{"formula": "gas-phase reaction Ru(dmbd)(CO)3 → Ru(dmbd)(CO)2 + CO", "case": "dmbd: 2,3-dimethylbutadiene", "xc": "a collision-limit estimate on PBE0-D3(BJ) with Lindemann falloff", "remark": "not checked against measurements", "log10 of the upper limit to the rate constant in s⁻¹ at 300 °C in 100 Pa of N2": 2.1}
{"formula": "the gas-phase reaction SiBr2(CH3)2 → SiBr(CH3)2 + Br", "xc": "a collision-limit estimate on ωB97M(2)//PBE0-D3(BJ) with Lindemann falloff", "remark": "not checked against measurements", "log10 of the upper limit to the rate constant in s⁻¹ at 300 °C in 100 Pa of N2": -19.8}
{"formula": "gas-phase reaction AlH(CH3)Br → Al(CH3)Br + H", "xc": "a collision-limit estimate on ωB97M(2)//PBE0-D3(BJ) with Lindemann falloff", "remark": "not checked against measurements", "log10 of the upper limit to the rate constant in s⁻¹ at 300 °C in 100 Pa of N2": -15.6}
{"formula": "the gas-phase reaction MoI3 → MoI2 + I", "xc": "a collision-limit estimate on ωB97M-V//PBE0-D3(BJ) with Lindemann falloff", "remark": "not checked against measurements", "log10 of the upper limit to the rate constant in s⁻¹ at 300 °C in 100 Pa of N2": -8.0}
{"formula": "gas-phase reaction Al(N(CH3)2)F2 → Al(N(CH3)2)F + F", "xc": "a collision-limit estimate on PBE0-D3(BJ) with Lindemann falloff", "remark": "not checked against measurements", "log10 of the upper limit to the rate constant in s⁻¹ at 300 °C in 100 Pa of N2": -39.7}
{"formula": "gas-phase reaction NH3 → NH2 + H", "xc": "a collision-limit estimate on ωB97M(2)//PBE0-D3(BJ) with Lindemann falloff", "remark": "not checked against measurements", "log10 of the upper limit to the rate constant in s⁻¹ at 300 °C in 100 Pa of N2": -29.8}
{"formula": "the gas-phase reaction cyclo[CH(CH2CH3)CH2CH2CH2CH2] → cyclo[CH2CH2CH2CH2CH] + C2H5", "xc": "a collision-limit estimate on r2SCAN-D4//PBE0-D3(BJ) with Lindemann falloff", "remark": "not checked against measurements", "log10 of the upper limit to the rate constant in s⁻¹ at 300 °C in 100 Pa of N2": -8.0}
{"formula": "gas-phase reaction SiCl(CH3)3 → SiCl(CH2)(CH3)2 + H", "xc": "a collision-limit estimate on CCSD(T)//PBE0-D3(BJ) with Lindemann falloff", "remark": "not checked against measurements", "log10 of the upper limit to the rate constant in s⁻¹ at 300 °C in 100 Pa of N2": -21.1}
{"formula": "gas-phase reaction Hf(N(CH3)2)3Cp → Hf(CH3NCH2)(N(CH3)2)Cp + HN(CH3)2", "xc": "transition-state theory on ωB97M-V//PBE0-D3(BJ) with Lindemann falloff", "remark": "this method missed its lab check on main-group rates; the saddle lies below the separated products", "log10 of the upper limit to the rate constant in s⁻¹ at 300 °C in 100 Pa of N2": -1.1}
{"formula": "gas-phase reaction MoO2Br2 → MoO2Br + Br", "xc": "a collision-limit estimate on PBE0-D3(BJ) with Lindemann falloff", "remark": "not checked against measurements", "log10 of the upper limit to the rate constant in s⁻¹ at 300 °C in 100 Pa of N2": -16.1}
{"formula": "gas-phase reaction Mo(PhMe)2 → Mo(PhMe) + PhMe", "xc": "a collision-limit estimate on CCSD(T)//PBE0-D3(BJ) with Lindemann falloff", "remark": "not checked against measurements", "log10 of the upper limit to the rate constant in s⁻¹ at 300 °C in 100 Pa of N2": -13.7}
{"formula": "gas-phase reaction Sc(N(CH3)2)3 → Sc(CH3NCH2)(N(CH3)2) + HN(CH3)2", "xc": "transition-state theory on ωB97M(2)//PBE0-D3(BJ) with Lindemann falloff", "remark": "the same calculation in ωB97M-V missed its lab check on main-group rates; the saddle lies below the separated products", "log10 of the upper limit to the rate constant in s⁻¹ at 300 °C in 100 Pa of N2": -3.5}
{"formula": "gas-phase reaction AlCp → Al + Cp", "xc": "a collision-limit estimate on r2SCAN-D4//PBE0-D3(BJ) with Lindemann falloff", "remark": "not checked against measurements", "log10 of the upper limit to the rate constant in s⁻¹ at 300 °C in 100 Pa of N2": -16.8}
{"formula": "the gas-phase reaction AlBr2I → AlBr2 + I", "xc": "a collision-limit estimate on r2SCAN-D4//PBE0-D3(BJ) with Lindemann falloff", "remark": "not checked against measurements", "log10 of the upper limit to the rate constant in s⁻¹ at 300 °C in 100 Pa of N2": -15.5}
{"formula": "the gas-phase reaction cyclo[CH(SiI3)CHCHCHCH] → Cp + SiI3", "xc": "a collision-limit estimate on ωB97M-V//PBE0-D3(BJ) with Lindemann falloff", "remark": "not checked against measurements", "log10 of the upper limit to the rate constant in s⁻¹ at 300 °C in 100 Pa of N2": -5.8}
{"formula": "gas-phase reaction cyclo[CH(SiH3)CHCHCHCH] → Cp + SiH3", "xc": "a collision-limit estimate on CCSD(T)//PBE0-D3(BJ) with Lindemann falloff", "remark": "not checked against measurements", "log10 of the upper limit to the rate constant in s⁻¹ at 300 °C in 100 Pa of N2": -8.1}
{"formula": "gas-phase reaction CH3C(CH3)NC(CH3)O → CH3C(CH3)NCO + CH3", "xc": "a collision-limit estimate on PBE0-D3(BJ) with Lindemann falloff", "remark": "not checked against measurements", "log10 of the upper limit to the rate constant in s⁻¹ at 300 °C in 100 Pa of N2": -7.2}
{"formula": "gas-phase reaction CH2CCH2 → CH2CCH + H", "xc": "a collision-limit estimate on ωB97M(2)//PBE0-D3(BJ) with Lindemann falloff", "remark": "not checked against measurements", "log10 of the upper limit to the rate constant in s⁻¹ at 300 °C in 100 Pa of N2": -18.1}
{"formula": "gas-phase reaction AlH3(N(CH3)3) → AlH3 + N(CH3)3", "xc": "a collision-limit estimate on ωB97M-V//PBE0-D3(BJ) with Lindemann falloff", "remark": "not checked against measurements", "log10 of the upper limit to the rate constant in s⁻¹ at 300 °C in 100 Pa of N2": 4.2}
{"formula": "the gas-phase reaction Al(CH3CH(CH2)CH3)2(MeCp) → Al(CH3CH(CH2)CH3)(MeCp)(CH3) + CH3CHCH2", "xc": "transition-state theory on CCSD(T)//PBE0-D3(BJ) with Lindemann falloff", "remark": "the same calculation in ωB97M-V missed its lab check on main-group rates; a bond opens before this saddle, over an unknown barrier", "log10 of the upper limit to the rate constant in s⁻¹ at 300 °C in 100 Pa of N2": -3.6}
{"formula": "the gas-phase reaction WO2Cl2 → WOCl2 + O", "xc": "a collision-limit estimate on ωB97M(2)//PBE0-D3(BJ) with Lindemann falloff", "remark": "not checked against measurements; a ground state's spin is unsure", "log10 of the upper limit to the rate constant in s⁻¹ at 300 °C in 100 Pa of N2": -45.2}
{"formula": "gas-phase reaction Al(Me-amd)(C2H5)2 → Al(Me-amd)(C2H5)(CH2) + CH3", "case": "Me-amd: N,N'-dimethylacetamidinate", "xc": "a collision-limit estimate on CCSD(T)//PBE0-D3(BJ) with Lindemann falloff", "remark": "not checked against measurements", "log10 of the upper limit to the rate constant in s⁻¹ at 300 °C in 100 Pa of N2": -11.8}
{"formula": "gas-phase reaction CH3F → CH2F + H", "xc": "a collision-limit estimate on CCSD(T)//PBE0-D3(BJ) with Lindemann falloff", "remark": "not checked against measurements", "log10 of the upper limit to the rate constant in s⁻¹ at 300 °C in 100 Pa of N2": -25.1}
{"formula": "gas-phase reaction Zn(C2H5)(hfac) → Zn(C2H5) + hfac", "case": "hfac: hexafluoroacetylacetonate", "xc": "a collision-limit estimate on r2SCAN-D4//PBE0-D3(BJ) with Lindemann falloff", "remark": "not checked against measurements", "log10 of the upper limit to the rate constant in s⁻¹ at 300 °C in 100 Pa of N2": -18.0}